DFT results

Formula	Symmetry	System	Functional	Remark	Result	measured
Y5InN6	#10	+2.4% (010) biaxial strain, out-of-plane dimension fixed	HSE06	-	lowest optical phonon frequency at Γ (imaginary shown as negative) 58.75 1/cm	-
θ-Ni2Si	P63/mmc	-	r2SCAN	without LO-TO splitting	top zone-centre optical mode 409 1/cm	-
Mg3Sc4Zr	#123	-	PET-OMat-S (machine-learned potential)	-	E_f -0.03 eV atom⁻¹	-
BiSb3Se6	Pm	-	LDA	doubtful: it includes the strain energy of another functional's geometry	Bi2Se3–Sb2Se3 mixing energy (R-3m endmembers as reference) 4.049 meV atom⁻¹	-
Ta3CN2	#46	-	SevenNet-0 (machine-learned potential)	-	atomic volume 11.8 Å³/atom	-
Au2CuSn	#160	-1% (10-10) biaxial strain	r2SCAN	without LO-TO splitting	top zone-centre optical mode 180 1/cm	-
TiVPd8	#83	-	MS-PBEl	-	density of electronic states g(E) within roughly 0.4 eV on either side of the Fermi level 0.883 states/eV per atom; spin polarization near EF 10.18 %; largest atomic spin magnetic moment 1.641 Bohr magnetons	-
BaSr2In3Sn3H3	#146	-	MACE-MPA-0 (machine-learned potential)	-	atomic volume 25.0 Å³/atom	-
ScIn2AlN4	#12	-	PBEsol on HSE06 bands + SOC	-	300 K electron mobility averaged over x, y and z 852.3 cm²/(V s); Tr(μh)/3 at T = 300 K 121.0 cm²/(V s)	-
ordered Si0.5Ge0.125Sn0.375	#8	-	LDA	-	lowest optical phonon frequency at Γ (imaginary shown as negative) 60.58 1/cm	-
PbGeSi4	#44	-	PBEsol	-	bulk modulus B 71 GPa	-
BiFeO3	#167	-	r2SCAN	-	volumetric mass density 8.630 g cm⁻³; avg. NN distance rNN 2.078 Å; length of lattice vector a 5.602 Å; length of lattice vector c 13.29 Å; average distance from the Bi site to its 12 nearest neighbors 2.793 Å	BiFeO3 (R3c): density 8.31 g/cm³ (polycrystal, pycnometer)
Mn2CoGe	#216	uniaxial strain ∥ [001]: -0.75%	CHGNet 0.3.0 (machine-learned potential)	-	energy relative to the unstrained structure 0.023 meV atom⁻¹; uniaxial normal stress (compression negative) -0.135 GPa	-
InGaSe2I2	#8	-	PET-OMat-S+D3(BJ) (machine-learned potential)	-	bulk modulus B 15 GPa	-
Cu2GeS3	Imm2	-1.5% uniaxial strain along [010]	r2SCAN	-	density of electronic states g(E) within roughly 0.2 eV on either side of the Fermi level 0.067 states/eV per atom; energy relative to the unstrained structure 1.468 meV atom⁻¹; uniaxial normal stress (compression negative) -1.701 GPa	-
Ba2Sr2AsBiO	#44	-	r2SCAN	-	hole effective mass (harmonic mean over directions) 0.319 mₑ; highest Γ-point phonon frequency of the simulation cell 312.5 1/cm; Sr4AsBiO–Ba4AsBiO mixing energy (I4mm endmembers as reference) 13.13 meV atom⁻¹	-
VFeF6	#148	+2% (0001) biaxial strain, out-of-plane dimension fixed	MS-PBEl	-	density of electronic states g(E) within roughly 0.2 eV on either side of the Fermi level 0.610 states/eV per atom; spin polarization near EF -100 %; largest atomic spin magnetic moment 4.075 Bohr magnetons	-
TiTa3Zr2N6	#155	-	PET-OMat-S (machine-learned potential)	-	E_f -1.44 eV atom⁻¹	-
SrAl2O4	Pnma	-	optB86b-vdW	doubtful: it includes the strain energy of another functional's geometry	E_f -3.17 eV atom⁻¹	SrAl2O4 (SOL-A): formation enthalpy -559.4 kcal/mol (298 K)
KMg2Cd2P3	#166	-	r2SCAN	-	calculated bandgap 1.12 eV	-
Cs2SeSO5	#1	-	HSE06	doubtful: it includes the strain energy of another functional's geometry	Cs2Se2O5–Cs2S2O5 mixing energy (P1 endmembers as reference) 1.901 meV atom⁻¹	-
Zr3NiAgCuAl3	#174	-	AM05	doubtful: it includes the strain energy of another functional's geometry	E_f -0.47 eV atom⁻¹	-
cubic perovskite BaNbO3	Pm-3m	at 15 GPa	r2SCAN	-	Voigt-Reuss-Hill Poisson ratio ν_VRH 0.299; longitudinal wave speed cL in a polycrystal 7.500 km s⁻¹; transverse acoustic velocity vT in polycrystalline form 4.017 km s⁻¹; Debye temperature derived from elastic moduli 570.2 K	-
K5AuO2S	P4/mmm	-	HSE03+SOC	-	lowest optical phonon frequency at Γ (imaginary shown as negative) 50.95 1/cm	-